CoPt7 (space group Fm-3m, cubic) by PET-OMat-S (machine-learned potential) => bulk elastic modulus 222 GPa
AgInBi (space group Immm, orthorhombic) by r²SCAN+D4 => electronic density of states near the Fermi level (within about 0.2 eV) 0.399 states/eV per atom
Co2Ge3 (space group C2/c, monoclinic) by LDA => electronic density of states near the Fermi level (within about 0.2 eV) 0.484 states/eV per atom
SrHfCu4Al2 (space group P-6m2, hexagonal), neutral interstitial Sr, 32-atom host supercell, chemical potentials taken from the elemental phases by TM (remark: doubtful: it includes the strain energy of another functional's geometry) => defect formation energy 2.0 eV
W2S3Te (space group Cm, monoclinic), freestanding sheet, 1L by r²SCAN-L (remark: doubtful: it includes the strain energy of another functional's geometry) => formation enthalpy -0.7 eV/atom
Al2Si2O7 (space group P21/c, monoclinic), neutral O vacancy (site 3 of 4), 44-atom simulation cell by GGA-PBEsol => computed largest Eg near the Fermi energy 4.638 eV, computed HOMO-LUMO gap 4.638 eV
Ti3Pt3GeSi2 (space group Imm2, orthorhombic), neutral Ti vacancy (site 1 of 2), 36-atom simulation cell by r²SCAN => computed largest Eg near the Fermi energy 0.477 eV, computed HOMO-LUMO gap 0.000 eV
Pb5S4Se (space group I4/m, tetragonal) by PET-MAD-S 1.6 (machine-learned potential) => VRH shear modulus G 25.88 GPa, E_VRH 67.05 GPa, C11 112.6 GPa, C12 32.62 GPa, C13 18.71 GPa, C33 126.5 GPa